First-principles data

crystal & symmetry & functional & result \\
\hline
La$_{3}$Au$_{2}$N & C2/c & r2SCAN & avg. Bader charge (La) 1.55 e; avg. Bader charge (Au) -1.47 e; avg. Bader charge (N) -1.71 e \\
PuNBr & P4/nmm & r2SCAN+rVV10 & avg. Bader charge (Pu) 2.08 e; avg. Bader charge (N) -1.41 e; avg. Bader charge (Br) -0.67 e \\
C$_{8}$H$_{8}$N$_{4}$S & P-1 & r2SCAN+rVV10 & avg. Bader charge (C) 0.19 e; avg. Bader charge (H) 0.22 e; avg. Bader charge (N) -0.81 e; avg. Bader charge (S) -0.01 e \\
Sb$_{2}$Te$_{2}$Se & Pnma & r2SCAN+rVV10 & avg. Bader charge (Sb) 0.70 e; avg. Bader charge (Te) -0.38 e; avg. Bader charge (Se) -0.64 e \\
K(H3PO4)(H2PO4) & P21/c & r2SCAN & avg. Bader charge (K) 0.91 e; avg. Bader charge (H) 0.67 e; avg. Bader charge (P) 3.88 e; avg. Bader charge (O) -1.50 e \\
CeIrAl$_{4}$Si$_{2}$ & P4/mmm & r2SCAN & avg. Bader charge (Ce) 1.43 e; avg. Bader charge (Ir) -5.00 e; avg. Bader charge (Al) 1.87 e; avg. Bader charge (Si) -1.94 e \\
Cs6ZnCoO5 & Cm & r2SCAN+U+rVV10 & avg. Bader charge (Cs) 0.78 e; avg. Bader charge (Zn) 1.06 e; avg. Bader charge (Co) 1.04 e; avg. Bader charge (O) -1.35 e \\
CaLa3Ru & Pm-3m & r2SCAN & avg. Bader charge (Ca) 0.50 e; avg. Bader charge (La) 0.49 e; avg. Bader charge (Ru) -1.98 e \\
YFe5P3 & Pnma & r2SCAN & avg. Bader charge (Y) 1.68 e; avg. Bader charge (Fe) 0.41 e; avg. Bader charge (P) -1.25 e \\
Hf$_{4}$AlC$_{2}$P & P-6m2 & r2SCAN & avg. Bader charge (Hf) 1.74 e; avg. Bader charge (Al) -0.93 e; avg. Bader charge (C) -2.22 e; avg. Bader charge (P) -1.59 e \\
SnF$_{3}$ & P4$_{2}$/mcm & r2SCAN & avg. Bader charge (Sn) 2.30 e; avg. Bader charge (F) -0.77 e \\
FrMoF6 & Immm & r2SCAN+U & avg. Bader charge (Fr) 0.99 e; avg. Bader charge (Mo) 3.01 e; avg. Bader charge (F) -0.67 e \\
Y$_{8}$Ge$_{5}$Sb & I-4 & r2SCAN & avg. Bader charge (Y) 1.59 e; avg. Bader charge (Ge) -2.17 e; avg. Bader charge (Sb) -1.90 e \\
Sc6RuSn2 & P-62m & r2SCAN & avg. Bader charge (Sc) 1.38 e; avg. Bader charge (Ru) -3.66 e; avg. Bader charge (Sn) -2.32 e \\
ludwigite-type Ni$_{2}$FeO$_{2}$(BO$_{3}$) & - & r2SCAN+U & avg. Bader charge (Ni) 1.35 e; avg. Bader charge (Fe) 1.93 e; avg. Bader charge (B) 2.41 e; avg. Bader charge (O) -1.41 e \\
thallium magnesium chloride & Pnma & r2SCAN+rVV10 & avg. Bader charge (Tl) 0.76 e; avg. Bader charge (Mg) 1.74 e; avg. Bader charge (Cl) -0.83 e \\